Computed values

CH2C(C)O* + O* → CHC(C)O* + OH* on Mo(111) was studied in harmonic transition-state theory on RPBE//rev-vdW-DF2 (remark: the barrier may be too low, as DFT didn't follow the whole path), where its log₁₀(k_1/s⁻¹), forward step, per site with θ = 1 for each adsorbed reactant, T = 200 °C equals 0.8, its log₁₀(k_1/s⁻¹), forward step, per site with θ = 1 for each adsorbed reactant, T = 300 °C equals 2.9, its log₁₀(k_1/s⁻¹), forward step, per site with θ = 1 for each adsorbed reactant, T = 400 °C equals 4.4 and its log₁₀(k_−1/s⁻¹), reverse step, per site with θ = 1 for each reacting adsorbate, T = 300 °C equals 6.0.
NH2NH(ads) → NH2(ads) + NH(ads) on Cu(111) was studied in harmonic transition-state theory on optB88-vdW//rev-vdW-DF2 (remark: the same calculation in rev-vdW-DF2 missed its lab check on barriers), where its log10 k_f(200 °C) in s⁻¹ equals 4.6, its log10 k_f(300 °C) in s⁻¹ equals 6.3, its log10 k_f(400 °C) in s⁻¹ equals 7.4 and its log₁₀(k_−1/s⁻¹), reverse step, per site with θ = 1 for each reacting adsorbate, T = 300 °C equals -0.3.
the reaction Ir(EtCp)(cod)* → Ir(cyclo[CCH2CH2CHCHCH2CH2CH])(EtCp)* + H* on Ir(111) precovered with 5.6 NH per nm² (1.61 nm² cell, cod: 1,5-cyclooctadiene) was studied in harmonic transition-state theory on r²SCAN+rVV10//rev-vdW-DF2 (remark: the same calculation in rev-vdW-DF2 missed its lab check on clean surfaces' barriers; the layer has a lower arrangement that the search missed; the layer rearranges into a higher form than its reference, and a lower one may exist; the search may have missed a lower arrangement of the layer; may be too fast, as any rise to the separated fragments isn't counted), where its log10 k_f(200 °C) in s⁻¹ equals 2.3, its log10 k_f(300 °C) in s⁻¹ equals 4.2 and its log10 k_f(400 °C) in s⁻¹ equals 5.6.
HCHO(a) → HCO(a) + H(a) on the Rh(211) facet was studied in harmonic transition-state theory on rev-vdW-DF2 (remark: this method missed its lab check on barriers), where its log10 k_f(200 °C) in s⁻¹ equals 11.9, its log10 k_f(300 °C) in s⁻¹ equals 12.1, its log10 k_f(400 °C) in s⁻¹ equals 12.3, its log₁₀(k_−1/s⁻¹), reverse step, per site with θ = 1 for each reacting adsorbate, T = 300 °C equals 7.5 and its log10 of the reactive sticking coefficient at 300 °C equals 0.0.
the elementary step Ta(CH3O)3(NH)(ad) → Ta(CH3O)3(ad) + NH(ad) on ε-TaN(10-11) terminated by N atoms was studied in harmonic transition-state theory on r²SCAN+rVV10//rev-vdW-DF2 (remark: the same calculation in rev-vdW-DF2 missed its lab check on barriers; the saddle has no imaginary mode on a rigid slab), where its log10 k_f(200 °C) in s⁻¹ equals 7.4, its log10 k_f(300 °C) in s⁻¹ equals 8.4, its log10 k_f(400 °C) in s⁻¹ equals 9.2 and its log₁₀(k_−1/s⁻¹), reverse step, per site with θ = 1 for each reacting adsorbate, T = 300 °C equals 7.4.
Within harmonic transition-state theory on RPBE//rev-vdW-DF2, TiCl2* → TiCl* + Cl* on the Si-terminated C54-TiSi2(111) surface is found to have a log10 k_f(200 °C) in s⁻¹ of 8.5, a log10 k_f(300 °C) in s⁻¹ of 9.1, a log10 k_f(400 °C) in s⁻¹ of 9.6 and a log₁₀(k_−1/s⁻¹), reverse step, per site with θ = 1 for each reacting adsorbate, T = 300 °C of 9.5.
Within harmonic transition-state theory on rev-vdW-DF2, the reaction Al(C2H5)2(Cp)* → Al(C2H5)2* + (Cp)* on Al-terminated Al3Ta(110) (remark: this method missed its lab check on barriers) is found to have a log10 k_f(200 °C) in s⁻¹ of 11.1, a log10 k_f(300 °C) in s⁻¹ of 11.4, a log10 k_f(400 °C) in s⁻¹ of 11.6, a log₁₀(k_−1/s⁻¹), reverse step, per site with θ = 1 for each reacting adsorbate, T = 300 °C of 4.7 and a log10 of the reactive sticking coefficient at 300 °C of 0.0.
the reaction Ru(Cp)* → Ru(cyclo[CCHCHCHCH])* + H* on Ru(0001) precovered with 3.9 N per nm² (1.02 nm² cell) was studied in harmonic transition-state theory on optB88-vdW//rev-vdW-DF2 (remark: the same calculation in rev-vdW-DF2 missed its lab check on clean surfaces' barriers; the layer rearranges into a higher form than its reference, and a lower one may exist; the search may have missed a lower arrangement of the layer), where its log10 k_f(200 °C) in s⁻¹ equals 0.3, its log10 k_f(300 °C) in s⁻¹ equals 2.4, its log10 k_f(400 °C) in s⁻¹ equals 3.9 and its log₁₀(k_−1/s⁻¹), reverse step, per site with θ = 1 for each reacting adsorbate, T = 300 °C equals 9.3.
Within harmonic transition-state theory on optB88-vdW//rev-vdW-DF2, cleavage of oxygen from surface-bound MoOI, with MoI and O both staying adsorbed, on tetragonal MoSi2(112) terminated by silicon (remark: the same calculation in rev-vdW-DF2 missed its lab check on barriers) is found to have a log10 k_f(200 °C) in s⁻¹ of 2.7, a log10 k_f(300 °C) in s⁻¹ of 4.5, a log10 k_f(400 °C) in s⁻¹ of 5.7 and a log₁₀(k_−1/s⁻¹), reverse step, per site with θ = 1 for each reacting adsorbate, T = 300 °C of 4.3.
Within harmonic transition-state theory on rev-vdW-DF2, the step in which adsorbed CoCl2 and adsorbed SiCl3 react to give adsorbed CoCl and adsorbed SiCl4 on Si-terminated CoSi2(111) (remark: this method missed its lab check on barriers; further bonds break past the saddle) is found to have a log₁₀(k_1/s⁻¹), forward step, per site with θ = 1 for each adsorbed reactant, T = 200 °C of 0.7, a log₁₀(k_1/s⁻¹), forward step, per site with θ = 1 for each adsorbed reactant, T = 300 °C of 2.8, a log₁₀(k_1/s⁻¹), forward step, per site with θ = 1 for each adsorbed reactant, T = 400 °C of 4.3 and a log₁₀(k_−1/s⁻¹), reverse step, per site with θ = 1 for each reacting adsorbate, T = 300 °C of 9.7.
Within harmonic transition-state theory on rev-vdW-DF2, the reaction CH3C(CH3)N* → CH3C(CH2)N* + H* on Al/Ni-terminated NiAl(110) (remark: this method missed its lab check on barriers) is found to have a log10 k_f(200 °C) in s⁻¹ of 4.1, a log10 k_f(300 °C) in s⁻¹ of 5.7, a log10 k_f(400 °C) in s⁻¹ of 6.9 and a log₁₀(k_−1/s⁻¹), reverse step, per site with θ = 1 for each reacting adsorbate, T = 300 °C of 8.0.
the reaction P2* → 2 P* on Al-terminated Al3Ti(110) was studied in harmonic transition-state theory on optB88-vdW//rev-vdW-DF2 (remark: the same calculation in rev-vdW-DF2 missed its lab check on barriers), where its log10 k_f(200 °C) in s⁻¹ equals 9.0, its log10 k_f(300 °C) in s⁻¹ equals 9.7, its log10 k_f(400 °C) in s⁻¹ equals 10.2 and its log₁₀(k_−1/s⁻¹), reverse step, per site with θ = 1 for each reacting adsorbate, T = 300 °C equals 10.2.
H loss from adsorbed Mo(C6H6)(NH3) to give Mo(C6H6)(NH2)* and H* on β-Mo2N(001) with Mo/N termination was studied in harmonic transition-state theory on optB88-vdW//rev-vdW-DF2 (remark: the same calculation in rev-vdW-DF2 missed its lab check on barriers; close to its periodic image, so may depend on the cell's size), where its log10 k_f(200 °C) in s⁻¹ equals 3.7, its log10 k_f(300 °C) in s⁻¹ equals 5.1 and its log10 k_f(400 °C) in s⁻¹ equals 6.2.
Within harmonic transition-state theory on r²SCAN+rVV10//rev-vdW-DF2, the reaction Ru(chd)(CO)* → Ru(chd)* + CO* on Al-terminated RuAl(100) (chd: 1,3-cyclohexadiene) (remark: the same calculation in rev-vdW-DF2 missed its lab check on barriers; the saddle has no imaginary mode on a rigid slab) is found to have a log10 k_f(200 °C) in s⁻¹ of -6.3, a log10 k_f(300 °C) in s⁻¹ of -3.1, a log10 k_f(400 °C) in s⁻¹ of -0.8 and a log₁₀(k_−1/s⁻¹), reverse step, per site with θ = 1 for each reacting adsorbate, T = 300 °C of 7.2.
the reaction RhF6* + Si* → RhF5* + SiF* on Si-terminated MnP-type RhSi(011) (axes b < a < c) was studied in harmonic transition-state theory on r²SCAN+rVV10//rev-vdW-DF2 (remark: the same calculation in rev-vdW-DF2 missed its lab check on barriers; the path may rise further; a lower minimum lies just before the saddle; only an estimate, as no saddle converged), where its log₁₀(k_1/s⁻¹), forward step, per site with θ = 1 for each adsorbed reactant, T = 200 °C equals 13.0, its log₁₀(k_1/s⁻¹), forward step, per site with θ = 1 for each adsorbed reactant, T = 300 °C equals 13.0 and its log₁₀(k_1/s⁻¹), forward step, per site with θ = 1 for each adsorbed reactant, T = 400 °C equals 13.0.
Within harmonic transition-state theory on optB88-vdW//rev-vdW-DF2, the surface dissociation step SiHCH2CHCH2* + * → SiCH2CHCH2* + H* on Co/Si-terminated CoSi(100) (remark: the same calculation in rev-vdW-DF2 missed its lab check on barriers) is found to have a log10 k_f(200 °C) in s⁻¹ of 10.3, a log10 k_f(300 °C) in s⁻¹ of 10.9, a log10 k_f(400 °C) in s⁻¹ of 11.3 and a log₁₀(k_−1/s⁻¹), reverse step, per site with θ = 1 for each reacting adsorbate, T = 300 °C of 12.8.
the reaction chain-C6* → CCCC* + C2* on Ni-terminated δ-Ni2Si(100) (axes b < a < c) (chain-C6: a chain of bare carbon atoms) was studied in harmonic transition-state theory on RPBE//rev-vdW-DF2, where its log10 k_f(200 °C) in s⁻¹ equals -7.8, its log10 k_f(300 °C) in s⁻¹ equals -4.4, its log10 k_f(400 °C) in s⁻¹ equals -1.9 and its log₁₀(k_−1/s⁻¹), reverse step, per site with θ = 1 for each reacting adsorbate, T = 300 °C equals -0.2.
the reaction Pt(cod)* → Pt* + cod* on Si-terminated PtSi(011) (axes b < a < c) (cod: 1,5-cyclooctadiene) was studied in harmonic transition-state theory on RPBE//rev-vdW-DF2 (remark: the saddle has no imaginary mode on a rigid slab), where its log10 k_f(200 °C) in s⁻¹ equals -11.4, its log10 k_f(300 °C) in s⁻¹ equals -7.2, its log10 k_f(400 °C) in s⁻¹ equals -4.3 and its log₁₀(k_−1/s⁻¹), reverse step, per site with θ = 1 for each reacting adsorbate, T = 300 °C equals -3.0.
the splitting of SiBrN(CH3)2* into N(CH3)2* and SiBr* on the NbSi2(10-12) surface with silicon as the outermost layer was studied in harmonic transition-state theory on RPBE//rev-vdW-DF2, where its log10 k_f(200 °C) in s⁻¹ equals 10.1, its log10 k_f(300 °C) in s⁻¹ equals 10.7, its log10 k_f(400 °C) in s⁻¹ equals 11.1 and its log₁₀(k_−1/s⁻¹), reverse step, per site with θ = 1 for each reacting adsorbate, T = 300 °C equals 7.1.
Within harmonic transition-state theory on optB88-vdW//rev-vdW-DF2, HCHO* -> HCO* + H* on γ-TiAl(110) with Al termination (remark: the same calculation in rev-vdW-DF2 missed its lab check on barriers) is found to have a log10 k_f(200 °C) in s⁻¹ of 5.5, a log10 k_f(300 °C) in s⁻¹ of 6.9, a log10 k_f(400 °C) in s⁻¹ of 7.8, a log₁₀(k_−1/s⁻¹), reverse step, per site with θ = 1 for each reacting adsorbate, T = 300 °C of 6.1 and a log10 of the reactive sticking coefficient at 300 °C of 0.0.
Within harmonic transition-state theory on r²SCAN+rVV10//rev-vdW-DF2, SiHF2* → SiF2* + H* on the Ni/Si-terminated NiSi(010) surface (lattice parameters b < a < c) (remark: the same calculation in rev-vdW-DF2 missed its lab check on barriers) is found to have a log10 k_f(200 °C) in s⁻¹ of 11.0, a log10 k_f(300 °C) in s⁻¹ of 11.4, a log10 k_f(400 °C) in s⁻¹ of 11.7 and a log₁₀(k_−1/s⁻¹), reverse step, per site with θ = 1 for each reacting adsorbate, T = 300 °C of 6.6.
the reaction Co(EtCp)* + O* → Co* + cyclo[C(CH2CH3)(O)CHCHCHCH]* on Co(0001) was studied in harmonic transition-state theory on optB88-vdW//rev-vdW-DF2 (remark: the same calculation in rev-vdW-DF2 missed its lab check on barriers; a lower path, on which other bonds change too, may exist), where its log₁₀(k_1/s⁻¹), forward step, per site with θ = 1 for each adsorbed reactant, T = 200 °C equals -9.6, its log₁₀(k_1/s⁻¹), forward step, per site with θ = 1 for each adsorbed reactant, T = 300 °C equals -5.8, its log₁₀(k_1/s⁻¹), forward step, per site with θ = 1 for each adsorbed reactant, T = 400 °C equals -3.1 and its log₁₀(k_−1/s⁻¹), reverse step, per site with θ = 1 for each reacting adsorbate, T = 300 °C equals 7.3.
Within harmonic transition-state theory on r²SCAN+rVV10//rev-vdW-DF2, the reaction CHCHCCHCHC* → CCHCHCCHC* + H* on Ni(111) (remark: the same calculation in rev-vdW-DF2 missed its lab check on barriers) is found to have a log10 k_f(200 °C) in s⁻¹ of 7.2, a log10 k_f(300 °C) in s⁻¹ of 8.4, a log10 k_f(400 °C) in s⁻¹ of 9.2 and a log₁₀(k_−1/s⁻¹), reverse step, per site with θ = 1 for each reacting adsorbate, T = 300 °C of 8.4.
bond scission in CH2C* to give CH2* and a carbon adatom on the Ru/Si-terminated (110) facet of RuSi in its CsCl-type phase was studied in harmonic transition-state theory on RPBE//rev-vdW-DF2, where its log10 k_f(200 °C) in s⁻¹ equals -10.7, its log10 k_f(300 °C) in s⁻¹ equals -6.5, its log10 k_f(400 °C) in s⁻¹ equals -3.6 and its log₁₀(k_−1/s⁻¹), reverse step, per site with θ = 1 for each reacting adsorbate, T = 300 °C equals 6.6.